Calculated properties

When the reactant complex of the gas-phase oxygen transfer Ir(EtCp)(CO) + N2O → IrO(EtCp)(CO) + N2 (triplet) is calculated with ωB97X-D3(BJ), the ΔS with respect to the free reactants at 298 K and 1 bar is -158.1 J/(mol K), the Ir···N separation in the additional bonding contact between the reactants is 2.05 angstrom, the MBO(Ir–N) for the additional bond between reactants 1 and 2 is 0.65, the total Hirshfeld charge of the reactant 1 fragment is 0.35 e and the net spin population (α − β) on the first reactant moiety is 1.07. We ran ωB97X-D3(BJ) on the reactant complex (RC) for the ligand-exchange reaction WH2Br3 + SiH4 → WH3Br2 + SiH3Br in the gas phase (doublet spin state) and found that its ΔS with respect to the free reactants at 298 K and 1 bar is -155.8 J/(mol K), its W···Si separation in the additional bonding contact between the reactants is 2.99 angstrom, its MBO(W–Si) for the additional bond between reactants 1 and 2 is 0.26, its total Hirshfeld charge of the reactant 1 fragment is -0.08 e and its net spin population (α − β) on the first reactant moiety is 0.95. We ran ωB97X-D3(BJ) (ωB97X-V for some structures) on the reactant complex of the gas-phase abstraction Co(Me-amd)2 + OH → Co(CH3NC(CH3)NCH2)(Me-amd) + H2O (triplet; Me-amd: N,N'-dimethylacetamidinate) and found that its ΔS with respect to the free reactants at 298 K and 1 bar is -140.6 J/(mol K). We ran ωB97X-D3(BJ) on the reactant-side complex (gas-phase protolysis, CuCl + CH3CH2OH → Cu(CH3CH2O) + HCl) (2S+1 = 1) and found that its ΔS with respect to the free reactants at 298 K and 1 bar is -135.5 J/(mol K) and its total Hirshfeld charge of the reactant 1 fragment is -0.22 e.